{"formula": "Ca₄Hf₃O₁₀", "sg": "I4/mmm, no. 139", "xc": "DFT-PBEsol", "electron effective mass [m_e]": 0.51}
{"formula": "In4GaP3As2", "sg": "Imm2", "case": "+2% biaxial strain in the (001) plane", "xc": "hybrid DFT (HSE06)", "calculated smallest direct gap [eV]": 0.911, "energy relative to the unstrained cell [meV/atom]": 6.629, "mean in-plane stress, positive in tension [GPa]": 1.957}
{"formula": "BaAgAlF6", "sg": "P312", "case": "at 1.5 GPa", "xc": "HSEsol", "onset of strong absorption (10 per μm) [eV]": 8.228, "reflectance at 589 nm [%]": 3.319, "refractive index at 589 nm": 1.446, "extinction coefficient at 589 nm": 0.000, "refractive index at 193 nm": 1.551, "extinction coefficient at 193 nm": 0.017}
{"formula": "Zr₆Ge₂N", "sg": "P-31m, no. 162", "case": "-1% biaxial strain in the (11-20) plane", "xc": "PET-MAD-S 1.6 (machine-learned potential)", "volume [Å³/atom]": 20.4}
{"formula": "W₃ZrS₇Te", "sg": "P3m1, no. 156", "case": "at 4 GPa", "xc": "rev-vdW-DF2", "remark": "doubtful: the average over energy may be far from the value at the Fermi level itself, and can even change the other way", "density of states within about 0.4 eV of the Fermi level [states/eV per atom]": 0.163}
{"formula": "Rb₂GeBr₂I₂", "sg": "I4/mmm, no. 139", "case": "+2% biaxial strain in the (001) plane", "xc": "hybrid DFT (HSE06)", "calculated band gap [eV]": 1.90}
{"formula": "PdPt₃Si₈", "sg": "Pm-3m, no. 221", "xc": "DFT-PBEsol", "remark": "doubtful", "density of states within about 0.4 eV of the Fermi level [states/eV per atom]": 0.318}
{"formula": "MnFeIr₂Co₂In₂", "sg": "I222, no. 23", "xc": "SevenNet-0 (machine-learned potential)", "bulk modulus [GPa]": 181}
{"formula": "HfZrIr₂Co₂Cd₂", "sg": "P-4m2, no. 115", "xc": "DFT-PBEsol", "elastic constant C33 [GPa]": 232.8, "elastic constant C44 [GPa]": 96.85, "Poisson's ratio (Hill average)": 0.354, "longitudinal speed of sound in a polycrystal [km/s]": 4.549, "transverse speed of sound in a polycrystal [km/s]": 2.162, "elastic Debye temperature [K]": 289.6}
{"formula": "KO₂Cl", "sg": "Cmcm, no. 63", "xc": "DFT (LDA)", "formation energy [eV/atom]": -1.18}
{"formula": "YFe₂GeP", "sg": "I4mm, no. 107", "xc": "PBEsol+DMFT", "largest lasting moment of a d shell in the paramagnet [μB]": 0.207, "largest instantaneous moment of a d shell [μB]": 1.695, "mass enhancement of the quasiparticles": 1.310}
{"formula": "Mg3NiO4", "sg": "Cmmm", "xc": "DFT (r2SCAN)", "transverse speed of sound in a polycrystal [km/s]": 5.384, "elastic Debye temperature [K]": 845.1}